Simulation summary

## dissociative (e,2e) reaction of gas-phase TiCl yielding Ti⁺ and atomic Cl
CCSD(T)//ωB97X-D3(BJ) results
remark: not checked against measurements
thermochemical reaction threshold ΔE(0 K): 11.31 eV

## gas-phase electron-impact dissociative ionization e + CFCl2Br → CCl2Br⁺ + F + 2e
B2GP-PLYP-D3(BJ)//ωB97X-D3(BJ) results
remark: this method's mean absolute error is over its lab check's limit
thermochemical reaction threshold ΔE(0 K): 12.27 eV

## the gas-phase dissociative ionization e⁻ + ZrCp(NMe2)3 → Zr(NMe2)3⁺ + Cp + 2 e⁻
ωB97M-V//ωB97X-D3(BJ) results
remark: not checked against measurements
thermochemical reaction threshold ΔE(0 K): 9.36 eV

## gas-phase ion-pair formation e⁻ + SiH2(NEtMe) → SiH2⁻ + NEtMe⁺ (rearranged) + e⁻
B2GP-PLYP-D3(BJ)//ωB97X-D3(BJ) results
remark: not checked against measurements
thermochemical reaction threshold ΔE(0 K): 7.17 eV

## the gas-phase dissociative electron attachment e⁻ + RhCp(C2H4) → Rh(C2H4) + Cp⁻
PBE0-D3(BJ)//ωB97X-D3(BJ) results
remark: not checked against measurements
thermochemical reaction threshold ΔE(0 K): 1.40 eV

## gas-phase DEA reaction InHCl + e⁻ → InCl + H⁻
ωB97M-V//ωB97X-D3(BJ) results
remark: not checked against measurements
thermochemical reaction threshold ΔE(0 K): 0.05 eV

## dissociative electron attachment to gas-phase MoCl(NH2) producing MoCl⁻ and NH2
PBE0-D3(BJ)//ωB97X-D3(BJ) results
remark: not checked against measurements; a ground state's spin is unsure
thermochemical reaction threshold ΔE(0 K): 2.17 eV

## gas-phase dissociative ionization e⁻ + SiH3(NMe2) → SiH2(NMe2)⁺ + H + 2 e⁻
PBE0-D3(BJ)//ωB97X-D3(BJ) results
remark: not checked against measurements
thermochemical reaction threshold ΔE(0 K): 9.94 eV

## gas-phase dissociative ionization e⁻ + SH(NEtMe) → S(NEtMe) + H⁺ + 2 e⁻
r2SCAN-D4//ωB97X-D3(BJ) results
remark: not checked against measurements
thermochemical reaction threshold ΔE(0 K): 16.37 eV

## the gas-phase dissociative ionization e⁻ + GeCl2(NMe3) → GeCl2 + NMe3⁺ + 2 e⁻
B2GP-PLYP-D3(BJ)//ωB97X-D3(BJ) results
remark: not checked against measurements
thermochemical reaction threshold ΔE(0 K): 8.94 eV

## gas-phase dissociative electron attachment e⁻ + PPhCl2 → PPhCl⁻ + Cl
PBE0-D3(BJ)//ωB97X-D3(BJ) results
remark: not checked against measurements
thermochemical reaction threshold ΔE(0 K): 1.65 eV

## Cl⁻ + YCl2⁺ ion-pair channel of gas-phase YCl3 under electron impact
CCSD(T)//ωB97X-D3(BJ) results
remark: not checked against measurements
thermochemical reaction threshold ΔE(0 K): 8.42 eV